Computed values

## AuInCr4S8 (F-43m), neutral V_S defect (next to 3 Cr and 1 In), 28-atom supercell, elemental reference states
PET-OMat-S (machine-learned potential) results
ΔE_f: 2.2 eV

## CaPtAl(100) surface (P4/nmm), film thickness 6.3 Å
AM05 results
remark: doubtful: it includes the strain energy of another functional's geometry
surface energy γ: 1.2 J/m2

## La2Ag2O5(100) surface (C2/m), film thickness 6.1 Å
DFT-PBEsol results
near-Fermi-level density of states (DOS, window half-width ≈ 0.2 eV): 0.288 states/eV per atom

## SrPbSe2 (P4/mmm), (110) surface, 12.3 Å film
DFT-PBEsol results
remark: doubtful
surface energy γ: 0.2 J/m2

## Ir3Ni(110) surface (Pmmm), film thickness 8.7 Å
HSEsol results
near-Fermi-level density of states (DOS, window half-width ≈ 0.2 eV): 0.750 states/eV per atom

## ordered Ta0.125Nb0.875P (Cmm2), O_P defect (site 3 of 5), x_O = 12.5%
DFT-PBEsol results
near-Fermi-level density of states (DOS, window half-width ≈ 0.4 eV): 0.342 states/eV per atom

## Y8GaSe4S3 (R-3m), Br_Se defect (site 2 of 2), on 1 of 8 sublattice sites
DFT-r2SCAN results
near-Fermi-level density of states (DOS, window half-width ≈ 0.4 eV): 0.350 states/eV per atom

## MgSc2Ir (Fm-3m), (110) surface, 7.0 Å film
DFT-r2SCAN results
work function: 4.0 eV

## PtPd6Au2(100) surface (C2/m), film thickness 8.3 Å
DFT-r2SCAN results
average nearest-neighbour interatomic distance: 2.716 Å
film thickness t from the outermost nuclear positions: 7.044 Å
min. internuclear distance: 2.678 Å

## La3Au4Sn2 (C2/m)
r²SCAN+SOC results
remark: doubtful: it includes the strain energy of another functional's geometry
E_f: -0.9 eV per atom

## TiSnS3Se, neutral V_Ti defect in a sheet, 36-atom host supercell
DFT-PBEsol results
calculated ε(lowest unoccupied) − ε(highest occupied): 0.041 eV

## Ag2ZnSiO4 (Pc), As_O defect (site 1 of 4), on 1 of 16 sublattice sites
B1WC results
calculated width of the largest electronic gap close to E_F: 0.892 eV
calculated ε(lowest unoccupied) − ε(highest occupied): 0.892 eV
total spin magnetic moment of the cell: 0.997 Bohr magnetons
highest spin magnetic moment among all atomic sites: 0.196 Bohr magnetons

## TiNi2Si2 (I4/mmm), Al_Si defect, x_Al = 5.56%
DFT-r2SCAN results
a: 3.594 Å
unit-cell edge length c: 9.909 Å
⟨d⟩ from the doped site to its 5 NNs: 2.301 Å
change in cell volume per atom: 0.562 %

## Nb5VMoMn (Amm2)
SevenNet-0 (machine-learned potential) results
Voigt–Reuss–Hill shear modulus: 28.12 GPa
Young's modulus E in the Hill approximation: 80.35 GPa
maximum zone-centre vibrational frequency of the computational cell: 222.6 cm^-1
excess enthalpy over a mechanical mixture of Cmmm Nb6MoMn and Cmmm V6MoMn: 29.06 meV per atom
Voigt-Reuss-Hill Poisson ratio ν_VRH: 0.429
longitudinal sound speed in the polycrystalline material: 5.183 km/s

## MnPd10(100) surface (C2/m), film thickness 13.4 Å
DFT-HSE06 results
calculated E_g: 0.0 eV

## La3P2S (P-3m1), (11-20) surface, 6.3 Å film
TM results
work function: 2.8 eV

## Ag5In2Sn2(001) surface (P-1), film thickness 11.2 Å
HISS results
near-Fermi-level density of states (DOS, window half-width ≈ 0.2 eV): 0.278 states/eV per atom

## TiNbMnRu (F-43m)
DFT-PBEsol results
mean atomic volume: 14 Å³ per atom

## RhNi2Zn3 (P4/mmm), (101) surface, 8.3 Å film
DFT-r2SCAN results
average nearest-neighbour interatomic distance: 2.442 Å
film thickness t from the outermost nuclear positions: 7.130 Å
min. internuclear distance: 2.348 Å

## AlB2-type magnesium diboride(10-11) surface (P6/mmm), film thickness 12.7 Å
rMS-RPBEl results
near-Fermi-level density of states (DOS, window half-width ≈ 0.2 eV): 0.224 states/eV per atom

## MnIr2Ni6(001) surface (P-1), film thickness 21.6 Å
MACE-MPA-0 (machine-learned potential) results
remark: not the ground state
surface energy γ: 2.6 J/m2

## SrAuP(100) surface (Immm), film thickness 6.4 Å
optB88-vdW results
remark: doubtful: it includes the strain energy of another functional's geometry
surface energy γ: 1.1 J/m2

## full-Heusler TiNi2Sn(110) surface, film thickness 6.4 Å
WC results
work function: 4.2 eV

## Ba3Ir4Ge16 (Fmmm), Ca_Ba defect (18-fold site), on 1 of 6 sublattice sites
PET-OMAD-S (machine-learned potential) results
substitution energy: 0.7 eV

## CsRb2Au3As2 (C2/m)
r²SCAN0 results
E_onset (α = 10 μm⁻¹): 3.056 eV
reflectance R at λ = 589 nm: 24.52 %
refractive index at 589 nm: 2.961
extinction coefficient k at 589 nm: 0.000
refractive index at 193 nm: 1.358
extinction coefficient k at 193 nm: 1.592

## Rb2OsF2Cl4 (C2/m), neutral Os_Rb defect, 36-atom host supercell
DFT-PBEsol results
total spin magnetic moment of the cell: 7 Bohr magnetons
highest spin magnetic moment among all atomic sites: 1.026 Bohr magnetons

## ScHfRuCo (F-43m), Rh_Co defect, on 1 of 8 sublattice sites
DFT-HSE06 results
remark: doubtful: the cells may be in different spin or electronic states, so their differences needn't come from the stated change
near-Fermi-level density of states (DOS, window half-width ≈ 0.4 eV): 0.343 states/eV per atom
total spin magnetic moment of the cell: 3.522 Bohr magnetons

## Sn5TeSe5 (P-1), S_Se defect (site 1 of 3), on 1 of 15 sublattice sites
DFT-r2SCAN results
substitution energy: 0.0 eV

## Ba2ScO4(001) surface (I4/mmm), film thickness 6.6 Å
OFR2 results
work function: 3.9 eV

## Bi2Sb4Se3Te6 (Cm)
rVV10 results
mean atomic volume: 33 Å³ per atom

## Hf2Ga2Al(100) surface (Fdd2), film thickness 11.6 Å
HSE03 results
work function: 4.0 eV

## PdBiSe (P213), Sn_Pd defect, on 1 of 8 sublattice sites
DFT-HSE06 results
near-Fermi-level density of states (DOS, window half-width ≈ 0.4 eV): 0.266 states/eV per atom